{"compound": "amorphous InGaZnO₄ quenched at 3 K/ps", "system": "O atom (bonded to 1 In, 1 Ga and 1 Zn; 2.98 Å from the defect) at interstitial H (charge -1; as a hydroxyl; nearest metals Zn at 2.5 Å, In at 2.6 Å, In at 2.7 Å, In at 2.7 Å and In at 2.7 Å)", "method": "HSE06 on r²SCAN geometries", "remark": "such values missed their lab check; a learned potential made the glass; metals trap two of the electrons, and in HSE06 such forms are almost never as stable as charge +1; includes a lasting rearrangement of the glass", "quadrupole coupling C_Q of ¹⁷O [MHz]": 5.48}
{"compound": "a-In–Ga–Zn–O with cation ratio In:Ga:Zn = 4:1:1", "system": "O atom (bonded to 3 In; 3.86 Å from the defect) at an O vacancy with one H 4.0 Å away (charge -1; as H on metal; the missing O was bonded to 4 In; the metals nearest to the vacant site are In at 1.7 Å, In at 1.9 Å, In at 2.0 Å, Zn at 3.7 Å and Ga at 3.8 Å)", "method": "HSE06 on r²SCAN geometries", "remark": "such values missed their lab check; a learned potential made the glass; metals trap two of the electrons, and in HSE06 such forms are almost never as stable as charge +1", "quadrupole coupling C_Q of ¹⁷O [MHz]": 3.84}